Calculated properties

HSE06 hybrid DFT gives Ta6MoRh (space group Cmmm) (remark: without LO-TO splitting) a highest phonon wavenumber at q = 0 (without LO–TO splitting) of 225 cm⁻¹. G0W0+BSE gives cubic cadmium(II) fluoride (-1.5% uniaxial strain along [111]) a binding energy Eb of the lowest-energy direct exciton of 0.703 eV and a refractive index at 589 nm including excitonic effects of 1.627. Experimentally, unstrained CdF2 (Fm-3m) has a refractive index of 1.53 (at 5500 nm). r2SCAN+D3(BJ) gives CdSnS3 (space group R-3) a computed minimum direct band gap of 1.236 eV. DFT (PBEsol) predicts that cubic gallium niobate (GaNbO4) (space group F-43m) has a Voigt-Reuss-Hill Poisson ratio ν_VRH of 0.413, a polycrystalline longitudinal sound velocity of 6.736 km s⁻¹, a S-wave velocity of the polycrystalline material of 2.597 km s⁻¹ and a Debye characteristic temperature from elastic data of 300.1 K. PBEsol+DMFT gives Au3NbSeS2Te (space group Cm) a largest long-lived d-shell local moment in the paramagnetic state of 0.000 Bohr magnetons and a maximum instantaneous local moment of a d shell of 1.688 Bohr magnetons. HSE06 hybrid DFT predicts that tetragonal LaTiNi2Zn (space group I-4m2) has a density of electronic states g(E) within roughly 0.2 eV on either side of the Fermi level of 0.813 states/eV per atom. r2SCAN meta-GGA predicts that trigonal La2In2Si3Ge (space group P3m1) has a density of electronic states g(E) within roughly 0.4 eV on either side of the Fermi level of 0.356 states/eV per atom, a maximum phonon frequency at Γ (simulation cell) of 298.3 cm⁻¹ and a mixing energy relative to LaInSi2 and LaInGe2 in the P-3m1 structure of 20.30 meV/atom. r2SCAN meta-GGA predicts that K2NaH2F (space group Cmcm) has a hole effective mass mh* harmonically averaged over directions of 2.833 m_0, a maximum phonon frequency at Γ (simulation cell) of 852.9 cm⁻¹ and a mixing energy relative to K3H2F and Na3H2F in the I4/mmm structure of 30.12 meV/atom. rVV10 predicts that triclinic CuAgSe4O10 (space group P-1) (remark: without LO-TO splitting) has a highest phonon wavenumber at q = 0 (without LO–TO splitting) of 758 cm⁻¹. DFT-LDA gives rhombohedral Ag2Cu3Ge (space group R-3m) a ΔHf of 0.00 eV per atom. PET-MAD-S 1.6+D3(BJ) (machine-learned potential) predicts that tetragonal BaMgPF (space group P4/nmm) has a ΔHf of -2.35 eV per atom. r2SCAN meta-GGA gives Cd3Zn2S3Se2 (space group R3m) a mean atomic volume of 24.3 Å³/atom. SCAN+rVV10 gives Y2Rh2PbSi (space group Imma) a computed band gap of 0.00 eV. r2SCAN meta-GGA predicts that cubic ScTiMn4 (space group F-43m) (-1% biaxial strain in the (111) plane) (remark: doubtful) has a computed band gap of 0.00 eV. r2SCAN meta-GGA predicts that monoclinic AuAg2 (space group C2/m) (-0.75% biaxial strain in the (001) plane) has a mean atomic volume of 17.3 Å³/atom. PET-MAD-S 1.6 (machine-learned potential) gives tetragonal ZnGa6SiN8 (space group P-42m) (remark: without LO-TO splitting) a highest phonon wavenumber at q = 0 (without LO–TO splitting) of 801 cm⁻¹. DFT (PBEsol) gives Al5P2As2Sb (space group R3m) (remark: doubtful: the gap is so narrow that the bands may be inverted) a me* of 0.32 m_0. SevenNet-0 (machine-learned potential) predicts that tetragonal MnBeGeSiAs4 (space group I-4) has a mean atomic volume of 20.6 Å³/atom. WC predicts that monoclinic Y4HfZrZn6 (space group C2/m) (remark: doubtful: it includes the strain energy of another functional's geometry) has a mixing energy relative to Y2ZrZn3 and Y2HfZn3 in the P-3m1 structure of -0.287 meV/atom. r2SCAN meta-GGA predicts that trigonal BaMnWO6 (space group P312) (+1% uniaxial strain along [11-20]) has a net magnetic moment μ of 0.33 μB/atom. MACE-MPA-0 (machine-learned potential) gives monoclinic InAl3P3As (space group Pm) a mean atomic volume of 22.7 Å³/atom. vdW-DF2 predicts that ZrSiC2 (space group P63mc) has a ΔHf of -0.11 eV per atom. DFT-LDA predicts that cubic NiMnCr4Se8 (space group F-43m) (remark: doubtful) has a net magnetic moment μ of 1.07 μB/atom. optB86b-vdW gives BeAg2SnTe4 (space group I-4) a mean atomic volume of 30.2 Å³/atom. HISS predicts that Sr4La2AlInO2 (space group I4/mmm) has a computed band gap of 0.00 eV. optB88-vdW predicts that SnPtS2Te2 (space group P3m1) (+1% biaxial strain in the (0001) plane) has a density of electronic states g(E) within roughly 0.2 eV on either side of the Fermi level of 0.322 states/eV per atom. HSE06+D3(BJ) gives rhombohedral ScAs3Se6 (space group R3m) (remark: without LO-TO splitting) a highest phonon wavenumber at q = 0 (without LO–TO splitting) of 318 cm⁻¹. HSE06 hybrid DFT predicts that Ag2CdTiS2Te2 (space group Fmm2) has a computed minimum direct band gap of 1.185 eV. PBEsol+SOC predicts that AlNiF6 (space group R-3) has a net magnetic moment μ of 0.13 μB/atom. DFT (PBEsol) gives monoclinic BeCdSe2 (space group Cm) a bulk modulus B of 63 GPa. DFT (PBEsol) gives trigonal NiAuPb2 (space group P-3m1) (remark: without LO-TO splitting) a highest phonon wavenumber at q = 0 (without LO–TO splitting) of 200 cm⁻¹. DFT (PBEsol) gives rhombohedral Li7TaO6 (space group R3) (-0.75% biaxial strain in the (11-20) plane) a softest optical mode frequency at q = 0 (negative if unstable) of 178.6 cm⁻¹, a mean high-frequency relative permittivity of 3.483 and an orientationally averaged refractive index in the long-wavelength limit of 1.866.